compound & system & functional & remark & result \\
\hline
gaseous CoCp(CO)(OH2) & name: aqua(carbonyl)(cyclopentadienyl)cobalt & ωB97X-D3(BJ) & a ground state's spin is unsure & Hirshfeld atomic charge of Co 0.10 e; Hirshfeld (stockholder) charge of coordinated cyclopentadienyl -0.20 e; net Hirshfeld charge on coordinated CO -0.06 e; Hirshfeld charge on the aquo ligand 0.17 e; unpaired spin population on cobalt from Hirshfeld analysis 1.86; Hirshfeld α − β electron population of the cyclopentadienyl ligand 0.15 \\
gaseous CoH(cod)⁻ & doublet, anion of: (1,5-cyclooctadiene)hydridocobalt & ωB97X-D3(BJ) & - & Hirshfeld atomic charge of Co -0.03 e; net Hirshfeld charge on the single-atom hydrogen ligand of the central cobalt -0.28 e; Hirshfeld charge on the 1,5-cyclooctadiene ligand -0.69 e; unpaired spin population on cobalt from Hirshfeld analysis 1.53; spin population (Hirshfeld) of the terminal hydrogen attached to the central cobalt 0.01; Hirshfeld spin population on the 1,5-cyclooctadiene ligand -0.53 \\